Computed values

compound & symmetry & theory & result \\
\hline
Np3MnK4Te8 & R-3m, no. 166 & r2SCAN+rVV10 & Np 5f-band center vs. EF (occupied states) -0.88 eV; 5s orbital population per Te atom (occupied states) 1.7; Te 5s-band center vs. EF (occupied states) -10.48 eV; 5p orbital population per Te atom (occupied states) 4.7; Te 5p-band center vs. EF (occupied states) -2.08 eV \\
GaTi2Sb3 & P-4m2, no. 115 & r2SCAN & Sb 5s-band center vs. EF (occupied states) -9.39 eV; 5p orbital population per Sb atom (occupied states) 3.4; Sb 5p-band center vs. EF (occupied states) -3.09 eV \\